Computed values

Within rev-vdW-DF2 on r2SCAN+rVV10 geometries, the reaction P=O + HCl → P(Cl)-OH of one molecule with one P=O bond in borophosphosilicate glass (Si28B6P4O75, B:P:Si = 3:2:14) (at one 1.45 Å P=O bond of the attacked PO4 unit, selected for low transition-state energy, the doubly bonded O bound to 1 P) (remark: not checked against measurements; the glass is a bond-switching model) is found to have a reactant complex energy with respect to the isolated molecule and the empty glass of -0.43 eV.
Within PBE0-D3(BJ) on r2SCAN+rVV10 geometries, the reaction Zr-O + H2 → Zr-H + H-O of one molecule with one Zr-O bond in amorphous Zr2Al2O7 (at one 2.12 Å bond picked for a low transition state, with the attacked Zr bonded to 6 O, and the leaving O to 2 Al and 1 Zr at angles of 108° and 130° to the bond) (remark: not checked against measurements; a learned potential made the glass; the search is unsure in glasses with a metal) is found to have a reactant complex energy with respect to the isolated molecule and the empty glass of 0.27 eV.
Within PBE0-D3(BJ) on r2SCAN+rVV10 geometries, the reaction Si-C + CH3OH → Si-OCH3 + H-C of one molecule with one Si-C bond in amorphous Si40O40N18C10H14 cell representing SiOCN with 11 at.% H (Si–C scission at a site chosen as representative, 1.86 Å bond, target Si bound to 2 O, 1 N and 1 C, leaving-group C to 2 H and 2 Si at 109°, 110° and 112° to the cleaved bond) (remark: not checked against measurements; the glass is a bond-switching model) is found to have a reactant complex energy with respect to the isolated molecule and the empty glass of -0.80 eV.
The reaction S-S + CH3OH → S-OCH3 + H-S of one molecule with one S-S bond in a-GeS2 (at one 2.06 Å bond picked as typical, with the attacked S bonded to 1 S and 1 Ge, and the leaving S to 2 S at an angle of 107° to the bond) was studied in PBE0-D3(BJ) on r2SCAN+rVV10 geometries (remark: not checked against measurements; a learned potential made the glass), where its reactant complex energy with respect to the isolated molecule and the empty glass equals -0.50 eV.
Within r2SCAN on r2SCAN+rVV10 geometries, the reaction Si-O + H2S → Si-SH + H-O of one molecule with one Si-O bond in a-La2Si2O7 (one scissile bond (1.61 Å, chosen for a low TS), attacked Si center bound to 4 O, leaving-group O to 1 Si and 2 La at 99° and 109° to the scissile bond) (remark: not checked against measurements; a learned potential made the glass; other bonds change too; the search is unsure in glasses with a metal) is found to have a reactant complex energy with respect to the isolated molecule and the empty glass of 1.47 eV.
The reaction B-N + H2S → B-SH + H-N of one molecule with one B-N bond in amorphous sp²-bonded BN (at one 1.51 Å bond picked as typical, with the attacked B bonded to 3 N, and the leaving N to 3 B at angles of 102° and 125° to the bond) was studied in rev-vdW-DF2 on r2SCAN+rVV10 geometries (remark: not checked against measurements; the glass is a bond-switching model), where its reactant complex energy with respect to the isolated molecule and the empty glass equals -0.12 eV.
The reaction Zr-O + H2S → Zr-SH + H-O of one molecule with one Zr-O bond in a-ZrO2 (one scissile bond of 2.01 Å selected for a low-lying transition state, with 6 O around the target Zr and 3 Zr around the leaving O, whose other bonds are at 99° and 151° to it) was studied in PBE0-D3(BJ) on r2SCAN+rVV10 geometries (remark: not checked against measurements; a learned potential made the glass; other bonds change too; the search is unsure in glasses with a metal), where its reactant complex energy with respect to the isolated molecule and the empty glass equals 0.87 eV.
Within PBE0-D3(BJ) on r2SCAN+rVV10 geometries, the reaction Si-O + HBr → Si-Br + H-O of one molecule with one Si-O bond in amorphous Si40O70 cell representing SiOₓ at x = 1.75 (attack at the Si of one SiO4 unit, 1.62 Å bond taken as typical, leaving O shared by 2 Si with a bridging angle of 127°) (remark: not checked against measurements; the glass is a bond-switching model) is found to have a reactant complex energy with respect to the isolated molecule and the empty glass of -0.17 eV.
Within r2SCAN on r2SCAN+rVV10 geometries, the reaction Sn-O + H2O → Sn-OH + H-O of one molecule with one Sn-O bond in a-SnO2 (single typical site: bond length 2.22 Å, Sn under attack with 7 O neighbors, departing O with 3 Sn neighbors and angles to the bond of 113° and 139°) (remark: not checked against measurements; a learned potential made the glass; other bonds change too; the search is unsure in glasses with a metal) is found to have a reactant complex energy with respect to the isolated molecule and the empty glass of 0.89 eV.
The reaction Si-O + CH3OH → Si-OCH3 + H-O of one molecule with one Si-O bond in amorphous organosilica (SiCOH) with a quarter of its siloxane linkages replaced by Si-CH2-Si (represented by Si32C16O48H32) (for a single site chosen for its low-energy product, bond length 1.64 Å, the Si under attack bound to 3 O and 1 C and the departing O to 2 Si at 135° to that bond) was studied in r2SCAN on r2SCAN+rVV10 geometries (remark: not checked against measurements; the glass is a bond-switching model), where its reactant complex energy with respect to the isolated molecule and the empty glass equals -0.15 eV.
Within r2SCAN+rVV10, the reaction Si-O + H2S → Si-SH + H-O of one molecule with one Si-O bond in amorphous silicon oxyfluoride (SiOF) whose F atomic fraction is 7% (represented by Si36F8O68) (attack at the Si of one SiO4 unit, 1.61 Å bond taken as typical, leaving O shared by 2 Si with a bridging angle of 168°) (remark: not checked against measurements; the glass is a bond-switching model) is found to have a reactant complex energy with respect to the isolated molecule and the empty glass of 0.12 eV.
Within r2SCAN on r2SCAN+rVV10 geometries, the reaction Si-H + NH3 → Si-NH2 + H2 of one molecule with one Si-H bond in silicon-rich a-SiN:H ([H] = 13 at.%, cell composition Si52N56H16) (at one 1.48 Å bond picked as typical, with the attacked Si bonded to H at 1.48, N at 1.75, N at 1.77 and Si at 2.41 Å, and the leaving H to 1 Si) (remark: not checked against measurements; the glass is a bond-switching model; other bonds change too) is found to have a reactant complex energy with respect to the isolated molecule and the empty glass of -0.27 eV.